First-principles data

crystal  symmetry  case  method  result
Cs2MgH4 (cesium magnesium hydride)  I4/mmm  -1.6% [100] uniaxial strain  r²SCAN  strain energy Es 0.508 meV per atom; σ (uniaxial, tension positive) -0.521 GPa
CaZnSi2N4  I-4  -  PET-MAD-S 1.6 (machine-learned potential)  bulk modulus K 164 GPa